First-principles data

| Compound | Space group | Case | Method | Result |
|---|---|---|---|---|
| SiGe | No. 115 | +1.5% biaxial strain in the (100) plane | WC | calculated minimum direct band gap 0.320 eV |
| Sc-Fe-Ir compound Sc2Fe3Ir | No. 166 | spins parallel | DFT-PBEsol | a 4.841 Å; unit-cell edge length c 12.58 Å; density 8.772 g/cc; nearest-neighbor distance averaged over all atoms 2.580 Å |
| double perovskite YBa2SbO6 | - | +6.75% shear strain between [110] and [001] | DFT-PBEsol | harmonic average of the effective mass of holes over crystal directions 1.359 m_e; strain energy per atom 15.65 meV per atom; shearing stress 5.013 GPa |
| In5CuSe6S2 | R3m | - | DFT-PBEsol | D(E) averaged from about 0.4 eV below to about 0.4 eV above EF 0.260 states/eV per atom |